{"formula": "α-GaN", "case": "calcium-aluminum pair (Ca_Ga–Al_Ga), charge +1, spin 1, about C1 symmetry, nucleus: Ga with 4 N at 1.92 to 1.96 Å, 1.96 Å from the atom with the most spin, mean of 2 alike", "xc": "r2SCAN on HSE06 geometries", "remark": "the isotropic part lacks core polarization; in a test radical the isotropic part was over 25% off the all-electron value", "⁶⁹Ga isotropic hyperfine coupling [MHz]": -45.7, "Ga-69 dipolar hyperfine constant A_dip (A∥ = A_iso + 2A_dip) [MHz]": 1.27}